DFT results

According to hybrid DFT (HSE06), hexagonal ZrTe [P-6m2, no. 187] (remark: without LO-TO splitting) has a top optical phonon of 212 cm⁻¹.
According to HSE06+D3, monoclinic ordered WS1.5Se0.5 [Pm, no. 6] has a volume of 18.6 Å³ per atom.